| Formula | Symmetry | Case | Method | Remark | Result |
|---|---|---|---|---|---|
| amorphous form of InGaZnO4 | - | O atom (bonded to 1 Ga and 3 Zn; 3.20 Å from the defect) at an O vacancy holding one H (charge -1; as H on metal; the missing O was bonded to 1 In, 1 Ga and 2 Zn; nearest metals Zn at 1.9 Å, Zn at 2.1 Å, In at 2.7 Å, Ga at 2.7 Å and Zn at 3.1 Å) | HSE06 on r2SCAN geometries | such values missed their lab check; a learned potential made the glass; metals trap two of the electrons, and in HSE06 such forms are almost never as stable as charge +1 | ¹⁷O NMR quadrupolar coupling parameter C_Q -4.13 MHz |
| LiF(100) slab | - | reaction Li* + F* + 2 pyridine(g) → Li vacancy + LiF(py)2(g) (py = pyridine) at a top Li atom (originally bonded to 5 F), lateral cell area of 1.18 nm² | r2SCAN+rVV10 | not checked against measurements | energy of the overall reaction per atom removed 2.41 eV |
| polar orthorhombic (Pca21) ZrO2 with Ge on 6.25% of the cation sites | - | (001) film at +1% biaxial strain, one quasi-random Zr30Ge2O64 cell, lowest unconstrained path found for polarization reversal in 32 formula units | r2SCAN+rVV10 | - | saddle-point volume per cation site 34.40 Å³; calculated energy band gap (at the transition state) 4.53 eV |
| H-covered Pt(111) at a coverage of 15.0 H atoms/nm², starting from the clean surface | - | reaction H(g) → H(surface), lateral cell area of 0.80 nm² | RPBE//r2SCAN+rVV10 | r2SCAN+rVV10 missed its lab check; a rebuilt layer, which a real surface needn't reach; r2SCAN+rVV10's magnetism here may be an artefact | cumulative average reaction energy up to this coverage, starting from zero -2.55 eV |
| GaAs | F-43m, cubic | under uniaxial tension along [210], all other stress components relaxed | r2SCAN | - | length of the most stretched Ga–As bond at 12.5% tensile strain 2.572 Å; length of the most stretched Ga–As bond at 15% tensile strain 2.603 Å; length of the most stretched Ga–As bond at 17.5% tensile strain 2.634 Å; length of the most stretched Ga–As bond at 20% tensile strain 2.666 Å; length of the most stretched Ga–As bond at 22.5% tensile strain 2.698 Å; length of the most stretched Ga–As bond at 25% tensile strain 2.726 Å |
| bixbyite Sc2O3 | - | F at an interstitial site | DD-RSH-CAM | the guest may have taken a host atom's site | nearest-neighbour F–Sc distance, charge state +3 2.12 Å; nearest-neighbour F–Sc distance, charge state +2 2.20 Å; nearest-neighbour F–Sc distance, charge state +1 2.20 Å |
| Zn interstitial in a-Si3N4 | - | charge state 0, averaged over cells | r2SCAN | not checked against measurements; a learned potential made the glass; the guest binds to a flaw of the glass in some cells; a lower path may be missing | barrier to diffuse 10 Å from its lowest-energy site 3.56 eV |
| c-C5H6/IrAl(110) (Al/Ir-terminated) | - | - | optB88-vdW//rev-vdW-DF2 | the same calculation in rev-vdW-DF2 missed its lab check | surface binding energy of the adsorbate, E_b (negative if bound) -1.87 eV; ΔE_f [CH4(g)/H2(g) reference] 4.11 eV |
| thermal Mo ALD on Mo(111) with Mo((CH3)3CN)2(N(CH3)2)2 as the precursor and then B2H6 as the co-reactant | - | doses: 10 Pa for 2 s then 100 Pa for 10 s, with 5 s purges | a mean-field microkinetic model on optB88-vdW//rev-vdW-DF2 (worse than guessing on published processes) | this model missed its lab check; the model has no sink for the precursor's carbon, so any that stays limits growth; saturation is unsure, as dense layers rebuild the surface; no growth of Mo, with solid B favoured; that may be false, as this functional puts deposition too far uphill; not yet steady | net Mo atom uptake per ALD cycle at 200 °C 0.0069 atoms/nm² |
| one Xe atom on free-standing monolayer h-BN with a six-atom hole (one ring) whose 6 rim atoms each carry one H | - | at the bottom of the physisorption potential well | r2SCAN+rVV10 | - | distance from the midplane of the sheet 2.90 Å; lateral dist. to defect center 0.26 Å; net Bader charge of xenon 0.01 e; closest Xe···H contact distance between guest and sheet 3.46 Å; closest Xe···B contact distance between guest and sheet 4.06 Å; largest shift in position of a sheet atom 0.26 Å |
| wurtzite-type Al0.75Sc0.25N with gallium substituted on 8.33% of the cation sites | - | (0001)-oriented film at -1% biaxial strain, single Al32Sc12Ga4N48 special quasirandom structure | r2SCAN+rVV10 | - | Q_Bader(Al), mean 2.50 e; Q_Bader(Ga), mean 1.64 e; Q_Bader(Sc), mean 1.88 e; Q_Bader(N), mean -2.27 e |
| amorphous indium gallium zinc oxide with an atomic ratio of In:Ga:Zn = 4:1:1 | - | O atom (bonded to 3 In at 2.13 to 2.21 Å), defect-free quenched configuration #1 | HSE06 on r2SCAN geometries | such values missed their lab check; a learned potential made the glass | ¹⁷O NMR quadrupolar coupling parameter C_Q 3.70 MHz |
| Cu2Sc | I4/mmm, tetragonal | - | PBEsol + Boltzmann transport | the same calculation in r2SCAN missed its lab check | ρ_a(373 K), phonon-limited 14.3 μΩ cm; ρ_ph along the c axis at 373 K 17.5 μΩ cm; orientationally averaged phonon-limited resistivity at 373 K 15.2 μΩ cm |
| bare W(110) | - | H2 adsorbed on a full inhibitor layer of aniline (bound by aniline → C6H6N* + ½ H2; 2.0 per nm²), 1.48 nm² cell, gas at 10 Pa | transition-state theory on rev-vdW-DF2//r2SCAN+rVV10 | r2SCAN+rVV10 missed its lab check on layers' densities and losses; includes a rearrangement of the surface; the adsorbed molecule has a nearly broken bond | common logarithm of the fraction of sites occupied by the intact molecule at equilibrium at 250 °C, disregarding reactions -8.4 |
| the gas-phase ion-pair formation e⁻ + Ir(iPr-amd)(CO)2 → Ir(CO)2⁻ + iPr-amd⁺ (rearranged) + e⁻ | - | iPr-amd: N,N'-diisopropylacetamidinato | PBE0-D3(BJ)//ωB97X-D3(BJ) | not checked against measurements | thermochemical threshold at 0 K 8.04 eV |
| monoclinic HfO2 | P21/c, monoclinic | Cu at an interstitial site, q = -1 | r2SCAN | such values missed their lab check | initial-state O 1s BE shift vs. pristine bulk (one atom, 2.9 Å from defect center) -0.50 eV; initial-state O 1s BE shift vs. pristine bulk (one atom, 3.0 Å from defect center) -0.14 eV; initial-state O 1s BE shift vs. pristine bulk (one atom, 3.2 Å from defect center) -0.12 eV; initial-state O 1s BE shift vs. pristine bulk (one atom, 4.3 Å from defect center) -0.44 eV |